{"formula": "Ir2MnAl", "sg": "P4/mmm", "xc": "r²SCAN", "resistivity times mean free path along worst axis [×10⁻¹⁶ Ω m²]": 72.0}
{"formula": "TaNb2C3", "sg": "C2/m", "xc": "r²SCAN", "resistivity times mean free path along worst axis [×10⁻¹⁶ Ω m²]": 9.64}
{"formula": "Zr2NiPd", "sg": "Amm2", "xc": "r²SCAN", "resistivity times mean free path along worst axis [×10⁻¹⁶ Ω m²]": 21.6}
{"formula": "La3Ru2Ga4", "sg": "C2/m", "xc": "r²SCAN", "resistivity times mean free path along worst axis [×10⁻¹⁶ Ω m²]": 42.5}
{"formula": "Ac2Fe2Si2C", "sg": "C2/m", "xc": "r²SCAN", "resistivity times mean free path along worst axis [×10⁻¹⁶ Ω m²]": 194}
{"formula": "CaHg3", "sg": "P63/mmc", "xc": "r²SCAN", "resistivity times mean free path along worst axis [×10⁻¹⁶ Ω m²]": 14.1}
{"formula": "SrPtCuIn5", "sg": "Imm2", "xc": "r²SCAN", "resistivity times mean free path along worst axis [×10⁻¹⁶ Ω m²]": 22.8}
{"formula": "Ca2Pt4GeAs3", "sg": "P-4m2", "xc": "r²SCAN", "resistivity times mean free path along worst axis [×10⁻¹⁶ Ω m²]": 19.4}
{"formula": "YZrPd2", "sg": "Amm2", "xc": "r²SCAN", "resistivity times mean free path along worst axis [×10⁻¹⁶ Ω m²]": 16.8}
{"formula": "ordered CuSiAs0.5P1.5", "sg": "C2", "xc": "r²SCAN", "resistivity times mean free path along worst axis [×10⁻¹⁶ Ω m²]": 19.2}
{"formula": "ScZrAl2", "sg": "Amm2", "xc": "r²SCAN", "resistivity times mean free path along worst axis [×10⁻¹⁶ Ω m²]": 29.2}
{"formula": "Ta2IrPd", "sg": "P4/mmm", "xc": "r²SCAN", "resistivity times mean free path along worst axis [×10⁻¹⁶ Ω m²]": 10.8}
{"formula": "Mg2Pt3Al2", "sg": "R-3m", "xc": "r²SCAN", "resistivity times mean free path along worst axis [×10⁻¹⁶ Ω m²]": 116}
{"formula": "Ba3AgIn2", "sg": "Cmmm", "xc": "r²SCAN", "resistivity times mean free path along worst axis [×10⁻¹⁶ Ω m²]": 48.1}
{"formula": "Y2MnC4", "sg": "P-1", "xc": "r²SCAN", "resistivity times mean free path along worst axis [×10⁻¹⁶ Ω m²]": 50.2}
{"formula": "Cu2Cr3AsS8", "sg": "R-3m", "xc": "r²SCAN", "resistivity times mean free path along worst axis [×10⁻¹⁶ Ω m²]": 47.9, "spin polarisation of current [%]": -16}
{"formula": "La4Pd3Si", "sg": "Pmm2", "xc": "r²SCAN", "resistivity times mean free path along worst axis [×10⁻¹⁶ Ω m²]": 69.6}
{"formula": "Hf4CN3", "sg": "R-3m", "xc": "r²SCAN", "resistivity times mean free path along worst axis [×10⁻¹⁶ Ω m²]": 11.9}
{"formula": "MgHf2In5", "sg": "Pbam", "xc": "r²SCAN", "resistivity times mean free path along worst axis [×10⁻¹⁶ Ω m²]": 19.3}
{"formula": "BaZrZn4", "sg": "P6/mmm", "xc": "r²SCAN", "resistivity times mean free path along worst axis [×10⁻¹⁶ Ω m²]": 48.5}
{"formula": "Pa2NiC2", "sg": "I4/mmm", "xc": "r²SCAN", "resistivity times mean free path along worst axis [×10⁻¹⁶ Ω m²]": 33.2}
{"formula": "Y3Cu2Al7", "sg": "R-3m", "xc": "r²SCAN", "resistivity times mean free path along worst axis [×10⁻¹⁶ Ω m²]": 23.6}
{"formula": "Mg4In2Sn3", "sg": "P-1", "xc": "r²SCAN", "resistivity times mean free path along worst axis [×10⁻¹⁶ Ω m²]": 13.5}
{"formula": "NiAs-type PtSn", "xc": "r²SCAN", "resistivity times mean free path along worst axis [×10⁻¹⁶ Ω m²]": 16.1}
{"formula": "ScWMo", "sg": "Imma", "xc": "r²SCAN", "resistivity times mean free path along worst axis [×10⁻¹⁶ Ω m²]": 8.35}
{"formula": "Hf2In3", "sg": "P4/m", "xc": "r²SCAN", "resistivity times mean free path along worst axis [×10⁻¹⁶ Ω m²]": 23.3}
{"formula": "SrAg3Al2", "sg": "Pnma", "xc": "r²SCAN", "resistivity times mean free path along worst axis [×10⁻¹⁶ Ω m²]": 25.7}
{"formula": "La4BiTeS2", "sg": "Imma", "xc": "r²SCAN+rVV10", "resistivity times mean free path along worst axis [×10⁻¹⁶ Ω m²]": 38.8}
{"formula": "Sr2RhIrIn4", "sg": "Amm2", "xc": "r²SCAN", "resistivity times mean free path along worst axis [×10⁻¹⁶ Ω m²]": 30.5}
{"formula": "Ti6TaIn", "sg": "R-3m", "xc": "r²SCAN", "resistivity times mean free path along worst axis [×10⁻¹⁶ Ω m²]": 21.9, "spin polarisation of current [%]": -2}
{"formula": "BaAgCuCl5", "sg": "C2/c", "xc": "r²SCAN+U+rVV10", "resistivity times mean free path along worst axis [×10⁻¹⁶ Ω m²]": 584}
{"formula": "Mn2CoGe", "sg": "Imm2", "xc": "r²SCAN", "resistivity times mean free path along worst axis [×10⁻¹⁶ Ω m²]": 55.0}